Calculated properties

Formula & Space group & Method & Remark & Result \\
\hline
ErS2 & P21/c, No. 14 & r2SCAN & 4f levels left out & energy above the convex hull 29 meV/atom; theoretical density 6.55 g/cm^3 \\
Y(HSO4)3·H2O & P-1, No. 2 & r²SCAN shifted to the HSE06 gap & - & photon energy at which the direct absorption coefficient reaches 1 μm⁻¹ 7.91 eV; calculated E_onset − Eg 0.16 eV; photon energy at which the direct absorption coefficient reaches 10 μm⁻¹ 8.35 eV; linear absorption coefficient (direct transitions, 589 nm) 0.00 per μm; ideal solar conversion efficiency of a 0.5 micron thick PV cell without phonon-assisted absorption 0.0 % \\
MgV5O12 & P1, No. 1 & r²SCAN+U & - & bulk modulus K 127 GPa \\
Sc2Cu3 & Fdd2, No. 43 & r2SCAN & - & N_3d(EF) of Sc in states/(eV·Sc atom) 1.22; N_3d(EF) of Cu in states/(eV·Cu atom) 0.11 \\
Ca3AuSi3 & C2/m, No. 12 & r2SCAN & - & interband ε2 at 0.5 eV 9.0; interband ε2 at 0.75 eV 8.8; interband ε2 at 1 eV 13; interband ε2 at 1.25 eV 12; interband ε2 at 1.5 eV 12; interband ε2 at 2 eV 15 \\
MnHf(SO4)3 & R3c, No. 161 & r²SCAN+U & - & 2p-projected electron count per O site in the occupied bands 4.9; band center ε_2p − E_VBM of occupied O states -4.00 eV \\
Rh2Cu5 & C2/c & r2SCAN & - & maximum ρλ over the transport axes 18.6 ×10⁻¹⁶ Ω m² \\
Ti3Nb & Pmmn, No. 59 & r2SCAN & - & bulk modulus K 127 GPa \\
Ti2NbSb & P4/mmm, No. 123 & r2SCAN & - & bulk modulus K 136 GPa \\
YIn2Sn2 & Cmcm, No. 63 & r2SCAN & - & enthalpy of formation -0.33 eV per atom \\
NiPd4Au3 & I4/mmm, No. 139 & r2SCAN & - & minimum nickel–palladium bond distance d_min 2.73 Å; minimum palladium–gold bond distance d_min 2.73 Å; shortest Au–Au distance 2.82 Å \\
K8Br5Cl3 & R-3m, No. 166 & r²SCAN with spin–orbit coupling & - & hole-band spin splitting 0.00 meV; VB spin-splitting coefficient α 0.00 eV Å; energy separation of the spin-split conduction bands 0.00 meV; SOC-induced spin-splitting parameter α (conduction band) 0.00 eV Å \\